Calculated properties

compound & symmetry & case & functional & result \\
\hline
Al$_8$Au$_4$Y & I4/mmm & on the lattice of YCu4Al8 & GGA-PBEsol & DOS within ~0.4 eV of E$_F$ 0.265 states/eV per atom \\
AsGa$_3$P$_2$ & I$\bar{4}$m2 & - & HSE & calculated bandgap 2.00 eV \\
AsRbSe$_2$Sr$_3$ & P4/mmm & -3% biaxial strain in the (001) plane & r²SCAN & DOS within ~0.2 eV of E$_F$ 0.177 states/eV per atom; strain energy 17.42 meV atom⁻¹; average in-plane normal stress (+ tensile, − compressive) -2.655 GPa \\
Ni$_2$ScV & P4/mmm & - & DFT-LDA & DOS within ~0.2 eV of E$_F$ 1.276 states/eV per atom; mean Fermi velocity ⟨v$_F$⟩ 2.340 10⁵ m/s \\
Al$_2$Co$_2$Ti & I4mm & +2% uniaxial strain along [100], other dimensions held & PET-OMAD-S (machine-learned potential) & strain energy 3.905 meV atom⁻¹; uniaxial normal stress (compression negative) 4.866 GPa \\
AlB$_7$P$_8$ & Imm2 & - & PBE+D3(BJ) & volume per atom 16.3 Å^3/atom \\
ordered PtGe$_{0.5}$Si$_{0.5}$ & P2$_1$ & - & DFT-LDA & volume per atom 15.3 Å^3/atom \\
S$_2$Te$_2$VW & - & sheet & GGA-PBE & magnetization M 0.06 Bohr magnetons per atom \\
GeS$_2$Zn & P4mm & - & r²SCAN & DOS within ~0.2 eV of E$_F$ 0.113 states/eV per atom \\
AsNiSe & Immm & - & GGA-PBE & DOS within ~0.2 eV of E$_F$ 0.406 states/eV per atom \\
ordered MoS$_{1.25}$Se$_{0.75}$ & Pm & Pm order with 35% unlike pairs & PBE+D3(BJ) & energy per atom referenced to the Pm-ordered phase with 50% unlike pairs 5.061 meV atom⁻¹ \\
IrO$_6$Sr$_2$Zr & P4/mmm & - & GGA-PBE & calculated density 6.747 g/cc; average nearest-neighbour interatomic distance 2.191 Å; unit-cell parameter a 4.088 Å; unit cell dimension c 8.169 Å; mean distance between the iridium site and the 6 closest atoms 2.030 Å \\
Hg$_2$MgSTe$_2$ & Imm2 & -1% uniaxial strain along [100] & MACE-MPA-0 (machine-learned potential) & strain energy 0.461 meV atom⁻¹; uniaxial normal stress (compression negative) -0.447 GPa \\
Mg$_2$Ni$_3$P & R$\bar{3}$m & +1.5% uniaxial strain along [0001] & GGA-PBE & volume per atom 13.1 Å^3/atom \\
PdRuCo8 & P2/m & -2% biaxial strain in the (010) plane & GGA-PBEsol & unit-cell parameter a 6.034 Å; b lattice parameter 2.568 Å; unit cell dimension c 7.316 Å; calculated density 10.30 g/cc; average nearest-neighbour interatomic distance 2.404 Å; min. Pd–1NN distance 2.485 Å \\
CoNiPdPt & Pm & -0.5% biaxial strain in the (001) plane & GGA-PBEsol & DOS within ~0.2 eV of E$_F$ 1.245 states/eV per atom; spin polarisation near the Fermi level -63.23 %; largest local spin magnetic moment μ$_{spin}$ 1.889 Bohr magnetons; strain energy 0.592 meV atom⁻¹; average in-plane normal stress (+ tensile, − compressive) -1.492 GPa \\
ZrNbN2 & P3m1 & - & DFT-LDA & calculated bandgap 0.00 eV \\
α-VSO5 & P4/n & spins ferromagnetic & GGA-PBEsol & calculated bandgap 0.46 eV \\
NbAs & P63/mmc & - & TPSS & DOS within ~0.2 eV of E$_F$ 0.375 states/eV per atom; mean Fermi velocity ⟨v$_F$⟩ 2.983 10⁵ m/s \\
Hf$_2$N$_7$Zr$_5$ & R$\bar{3}$m & -2.25% biaxial strain in the (0001) plane, other dimensions held & DFT-LDA & DOS within ~0.4 eV of E$_F$ 0.306 states/eV per atom \\
CdHg$_2$Se$_3$ & P3m1 & - & Stillinger-Weber (force field) & C$_{44}$ 20.19 GPa; ν$_H$ 0.312; aggregate compressional wave velocity V$_P$ 3.330 km/s; shear sound speed (polycrystalline) 1.741 km/s; Debye temperature from elastic constants 191.0 K \\
alpha-GeTe & R3m & - & HSE06@PBE & calculated lowest direct bandgap 0.743 eV \\
ordered In$_{0.25}$Ga$_{0.25}$Al$_{0.5}$N & Pm & +2.4% biaxial strain in the (010) plane & HSE06@PBE & calculated bandgap 2.46 eV \\
ordered In$_{0.5}$GaAl$_{0.5}$O$_3$ & Cm & +2% biaxial strain in the (010) plane & GGA-PBE & unit-cell parameter a 12.99 Å; b lattice parameter 3.105 Å; unit cell dimension c 6.081 Å; calculated density 5.235 g/cc; average nearest-neighbour interatomic distance 1.886 Å; min. Al–1NN distance 1.786 Å \\